First-principles data

| compound | space group | system | functional | remark | result | experimental value |
|---|---|---|---|---|---|---|
| Ag2Co4NbTi | P-4m2 | neutral V_Ti, cell size N_atoms = 32 | r2SCAN | doubtful | DOS within ~0.4 eV of EF 0.682 states/eV per atom; spin polarisation in the vicinity of the Fermi level -36.39 %; total spin moment ms of the cell 6.849 Bohr magnetons; largest local spin magnetic moment μ_spin 1.463 Bohr magnetons | - |
| CsRbH2Cl4 | I422 | (100) surface, 7.2 Å film | LDA | doubtful: it includes the strain energy of another functional's geometry | E_surf 0.16 J m⁻² | - |
| RhBaB | P4/nmm | - | PBEsol | - | volume 24.0 Å3/atom | - |
| M-type TaGdO4 | - | Bi_Gd, 1 in every 4 substituted | HSE06 | - | calculated widest gap in the density of states around EF 4.897 eV; calculated energy gap between occupied and unoccupied states 4.897 eV; total spin moment ms of the cell 21 Bohr magnetons; largest local spin magnetic moment μ_spin 6.943 Bohr magnetons | - |
| CoPS | Pmn21 | - | r2SCAN+rVV10 | - | volume 13.3 Å3/atom | - |
| InTi2N | R3m | C_N, 1 in every 7 substituted | BEEF-vdW | doubtful: the average over energy may be far from the value at the Fermi level itself, and can even change the other way | DOS within ~0.4 eV of EF 0.542 states/eV per atom | - |
| IrSF | P3m1 | atomically thin sheet, 2 layers thick | r2SCAN+D3(BJ) | doubtful | calculated smallest direct gap 1.760 eV | - |
| SrMg11Pt | P-1 | neutral Pt-on-Mg antisite (next to 8 Mg and 2 Pt), 26-atom cell, from the pure elements | r2SCAN | - | defect formation energy -1.69 eV | - |
| Ga7P3As4 | Imm2 | Be substituting for Ga (site 4 of 7), 1 in 14 | r2SCAN | - | calculated widest gap in the density of states around EF 1.575 eV; calculated energy gap between occupied and unoccupied states 0.000 eV | - |
| (010)-oriented ordered HgSe0.2Te0.8 surface | Cm | d_slab = 9.1 Å | vdW-DF3-opt2 | doubtful: the cells may differ in a second way, such as a distortion that only some of them made, so their differences needn't come from the stated change | conduction band minimum below the vacuum level 4.54 eV | - |
| (100)-oriented CuAu4 surface | I4/m | d_slab = 6.4 Å | PET-OMat-S (machine-learned potential) | - | E_surf 1.07 J m⁻² | Cu0.2Au0.8 (alloy): mean surface energy = 1.14 J/m² (1123 K) |
| VW | Fd-3m | (111) surface, 14.1 Å film | r2SCAN | - | calculated band gap 0.00 eV | - |
| ε-InSe | - | Sn_Se (site 1 of 2), 1 in every 16 substituted | vdW-DF-C09 | doubtful: it includes the strain energy of another functional's geometry | substitutional energy 2.60 eV | - |
| Y2Ni3Cu | P63/mmc | (10-10) surface, 4.4 Å film | N12 | doubtful: it includes the strain energy of another functional's geometry | E_surf 1.40 J m⁻² | - |
| Sn3ZnZr5 | P63/mcm | - | WC | - | DOS within ~0.4 eV of EF 0.737 states/eV per atom | - |
| (001)-oriented Al2CoRu2 surface | I4/mmm | d_slab = 14.0 Å | r2SCAN | doubtful | magnetic moment 0.61 μB per atom | - |